Simulation summary

Compound, Case, Theory, Remark, Result
AlN, "substitutional Sb on the N site (Sb_N), net spin 1 μB at charge +5 and 0 μB at charge +4, in a metastable form at charge +4", DD-r2SCAN, "one charge is never the lowest (negative U); the spin is unsure; an unsure charge correction; one vibration describes it poorly; such barriers missed their lab check, and real ones can be far lower", "classical activation energy for hole capture at charge +4, from the CC diagram 0.00 eV; activation barrier for capture of a hole at charge +4, Marcus model 0.00 eV"
H transfer from adsorbed SiH2F to the Ni/Si-terminated NiSi(010) surface (unit cell with b < a < c) to give SiHF* and H*, -, harmonic transition-state theory on RPBE//rev-vdW-DF2, "the saddle has no imaginary mode on a rigid slab; the barrier may be too low, as DFT didn't follow the whole path", base-10 logarithm of the per-site reverse rate constant in s⁻¹ at 300 °C and unit coverages 6.7
HCHO adsorbate on an ε-TaN(10-11) slab with N termination, -, optB88-vdW//rev-vdW-DF2, the same calculation in rev-vdW-DF2 missed its lab check, "adsorption energy, with more negative values meaning stronger binding -3.21 eV; formation energy relative to CH4(g), H2O(g) and H2(g) -0.95 eV"
a-GaZnO (Ga:Zn = 5:1), "O atom (bonded to 3 Ga; 2.64 Å from the defect) at an O vacancy holding one H (charge -1; as H on metal; the missing O was bonded to 3 Ga; nearest metals Ga at 1.6 Å, Ga at 1.7 Å, Ga at 2.2 Å, Ga at 3.2 Å and Ga at 3.3 Å)", r2SCAN, "not checked against measurements; a learned potential made the glass; metals trap two of the electrons; without the cell's charged background, about 0.2 eV higher per unit of positive charge; with the core hole its sign may differ", O 1s BE shift (initial state only) vs. mean O BE of the defect-free film 0.46 eV; initial-state oxygen 1s core-electron binding energy minus that of the same atom without the defect -0.13 eV
gaseous MoCl2(CO)3, name: tricarbonyldichloromolybdenum, binary-encounter-Bethe (BEB) theory on G0W0 levels//ωB97X-D3(BJ), not checked against measurements; a ground state's spin is unsure, total electron impact ionisation cross-section at 10 eV 0.286 Å²; total electron impact ionisation cross-section at 12 eV 0.922 Å²; total electron impact ionisation cross-section at 15 eV 3.14 Å²; total electron impact ionisation cross-section at 20 eV 7.31 Å²; total electron impact ionisation cross-section at 30 eV 13.8 Å²; total electron impact ionisation cross-section at 50 eV 19.3 Å²
Hf–N hydrolysis step in wet etching of surface-oxidized hafnium nitride by aqueous acid (H3O⁺ on the HfF3-NH2 cluster), "3 further explicit waters, etchant at 1 mol/L, hydrolysis", PBE0-D3(BJ)/SMD//B3LYP-D4, this method missed its lab check; includes the metal's uptake of water; the metal may hold too few waters, "reactant-complex free energy at 25 °C, referenced to the free reactants -142.3 kJ mol⁻¹; transition-state Gibbs energy measured from the separated reactants, for breaking of the Hf-N bond and transfer of H, 25 °C -91.1 kJ mol⁻¹; Gibbs free energy of the product complex relative to the separated reactants at 25 °C -165.3 kJ mol⁻¹"
"Ru(0001), with a quarter layer of O in hcp hollows (2×2)", "band of the antisymmetric Ti-O stretch of O bonded to three Ru and Ti (mixed with the Ru-O stretch of O bonded to three Ru and Ti; one mode per cell) at the reacting site after the step TiCl4 → TiCl3* + Cl*, 1.0 nm² cell", PBEsol, the product may have lower forms, mean internuclear distance r of the bonds taking part in the stretch 1.883 Å
clean anatase TiO2(101), "band of the antisymmetric Mo-O stretch of O bonded to Mo and Ti (one mode per cell) at the reacting site after the step MoO2Cl* → MoO2* + Cl* (earlier: MoO2Cl2 dissociates at its bond to Cl), 1.2 nm² cell", rev-vdW-DF2, such values missed their lab check in r2SCAN+rVV10; the product may have lower forms, harmonic normal-mode frequency 748 1/cm